Simulation summary

crystal; system; theory; remark; average polar displacement of Hf along a [Å]; average polar shift of Hf in the b direction [Å]; mean polar displacement Δ_Hf along c [Å]; polarization P from ionic displacements and formal charges [μC cm⁻²]
defective SrHfO₃ in the perovskite structure with 1 O vacancy and 2 Sr-site Na per 8 f.u.; lowest arrangement found, stress-free, space group Pm, pseudocubic axes a ≤ b ≤ c; PBEsol; "not checked against measurements; includes local shifts around the defects"; 0.021; 0.007; 0.000; 5.2
lanthanum- and potassium-codoped perovskite SrHfO₃, 1 La and 1 K for Sr per 8 formula units; lowest arrangement found, stress-free, space group Pm, pseudocubic axes a ≤ b ≤ c; PBEsol; "not checked against measurements; includes local shifts around the defects"; 0.000; 0.008; 0.016; 4.2